First-principles data

Formula	Symmetry	Functional	Result
Ta8Mo	I4/mmm	r²SCAN	imaginary dielectric function ε_2 (interband only) at 0.5 eV 110; imaginary dielectric function ε_2 (interband only) at 0.75 eV 35; imaginary dielectric function ε_2 (interband only) at 1 eV 15; imaginary dielectric function ε_2 (interband only) at 1.25 eV 9.8; imaginary dielectric function ε_2 (interband only) at 1.5 eV 9.0; imaginary dielectric function ε_2 (interband only) at 2 eV 11
RbBaPuCl6	P-31c	HSE06	calculated band gap 3.70 eV
TlAuI6	P-1	r²SCAN+rVV10	V/N 39.9 Å³/atom
Ba6AuN	P-31m	r²SCAN+rVV10	V/N 50.0 Å³/atom